Simulation summary

## Sr3Zn3Ge2 in Cmcm, No. 63
DFT-r2SCAN results
ε2 at 3 eV excluding the intraband (Drude) term: 9.6
ε2 at 5 eV excluding the intraband (Drude) term: 5.1

## VMo4Cr in P4/mmm, No. 123
DFT-r2SCAN results
absorption cross section per particle volume (C_abs/V) for a small sphere immersed in water, 400 to 700 nm: 9.5 μm²/μm³
absorption cross section per particle volume (C_abs/V) for a small sphere immersed in water, 700 to 1350 nm: 3.7 μm²/μm³

## LaAg2Zn in Cmcm, No. 63
DFT-r2SCAN results
perceptual lightness L*: 84
a* (CIELAB colour): -2
b* value: 7
colour coordinate C* (CIELAB): 8

## BaAg5In in I-4m2, No. 119
DFT-r2SCAN results
C11: 97.8 GPa
C12: 54.6 GPa
C13: 41.1 GPa
C33: 112 GPa
C44: 16.1 GPa
C66: 15.5 GPa

## CeNbO4 in I41/a
r2SCAN+U results
remark: elastically unstable
C16: -42.9 GPa

## Cr4ZnC2As in P-6m2
DFT-r2SCAN results
As 4s orbital occupancy per atom: 1.6
centre of gravity of the occupied As 4s states with respect to the Fermi energy: -11.71 eV
As 4p orbital occupancy per atom: 3.6
centre of gravity of the occupied As 4p states with respect to the Fermi energy: -4.08 eV

## La8RuRhPt2 in P2/m
DFT-r2SCAN results
average Bader volume per La atom: 30.0 Å^3
average Bader volume per Ru atom: 36.4 Å^3
average Bader volume per Rh atom: 36.9 Å^3
average Bader volume per Pt atom: 40.5 Å^3

## Gd2SiBr2 in P-3m1
r2SCAN+rVV10 results
main component Vzz of the EFG tensor at Br: -1.80 ×10²¹ V/m²
bromine electric field gradient (EFG) asymmetry parameter: 0.05
abs(CQ) for Br: 13.4 MHz
max. NQR freq. (Br): 6.71 MHz

## Sn2O(SO4) in P-421c
r2SCAN shifted to the HSE06 gap results
n(0): 1.89
optical permittivity ε_opt: 3.59
refractive index at 589 nm: 1.95
long-wavelength birefringence: 0.008
birefringence at 589 nm: 0.011
Abbe no.: 25

## Rb2Sc2PaTe6 in C2/m, No. 12
r2SCAN+rVV10 results
net spin moment: 0.09 μB/atom

## C34H32CoN6O6 in P-1, No. 2
r2SCAN+rVV10 shifted to the HSE06 gap results
index of refraction at 36° to the b-axis for a wavelength of 589 nm: 1.71
refractive index at 589 nm for light polarized at 25° to a: 1.85
index of refraction at 589 nm for light polarized 38° from the c-axis: 2.23

## orthorhombic CrB
DFT-r2SCAN results
absorption cross section per particle volume (C_abs/V) for a small sphere immersed in water, 400 to 700 nm: 16 μm²/μm³
absorption cross section per particle volume (C_abs/V) for a small sphere immersed in water, 700 to 1350 nm: 4.2 μm²/μm³

## TiMnCo2Pt2Al2 in P-4m2, No. 115
DFT-r2SCAN results
mean atomic volume: 13.7 Å³ per atom

## NaBeZnAs2 in C2/m
DFT-r2SCAN results
mean atoms-in-molecules (AIM) charge on Na: 0.84 e
mean atoms-in-molecules (AIM) charge on Be: 1.55 e
mean atoms-in-molecules (AIM) charge on Zn: 0.47 e
mean atoms-in-molecules (AIM) charge on As: -1.43 e

## CrSi2-type NbGe2
DFT-r2SCAN results
C11: 287 GPa
C12: 69.8 GPa
C13: 74.1 GPa
C33: 397 GPa
C44: 112 GPa

## C16H14N2O4S in P-1, No. 2
r2SCAN+rVV10 shifted to the HSE06 gap results
refractive index at 589 nm for light polarized at 4° to a: 1.55
principal refractive index at 589 nm (axis nearly normal to the ab plane): 1.94
refractive index at 589 nm nearly normal to the ac plane: 1.97

## Li2Th(AsO4)2 in P2_1/c, No. 14
DFT-r2SCAN results
shear modulus G: 34.1 GPa
Young's modulus: 87.5 GPa
Poisson's ratio ν: 0.28
ρ: 5.14 g/cm^3
B: 65.1 GPa
universal anisotropy factor AU: 0.85

## CdMnV2O7 in C2
r2SCAN+U results
mean atomic volume: 13.4 Å³ per atom

## In3Sn2GeTe6 in C2/m
r2SCAN+rVV10 results
density of electronic states at εF: 0.40 per eV per atom

## Eu3In2P4 in Pnnm, No. 58
DFT-HSE06 results
calculated energy gap: 0.26 eV
experiment: band gap = 0.45 eV (orthorhombic, 298 K)

## CsFe(SO4)2 in P-3m1, No. 164
r2SCAN+U shifted to the HSE06 gap results
energy at which direct absorption first reaches 1 per micrometre: 3.49 eV
calculated excess of the optical onset over the energy gap: 0.17 eV
energy at which direct absorption first reaches 10 per micrometre: 3.64 eV
direct contribution to the absorption coefficient at 589 nm: 0.00 per μm
ideal solar cell efficiency for a 0.5 μm thick absorber with direct absorption only: 1.5 %

## In10IrS10 in Pbam
r2SCAN+rVV10 results
E_form: -0.63 eV per atom

## C6H5CuN4O2S in P21/c
r2SCAN with spin–orbit coupling results
spin-splitting energy ΔE (VB): 0.00 meV
valence-band spin-splitting coefficient α: 0.00 eV Å
spin splitting ΔCB: 0.00 meV
coefficient α of the linear-in-k spin splitting in the conduction band: 0.00 eV Å

## Ba2InZrO6 in Fm-3m, No. 225
DFT-r2SCAN results
absorption cross section per particle volume (C_abs/V) for a small sphere immersed in water, 400 to 700 nm: 1.0 μm²/μm³
absorption cross section per particle volume (C_abs/V) for a small sphere immersed in water, 700 to 1350 nm: 20 μm²/μm³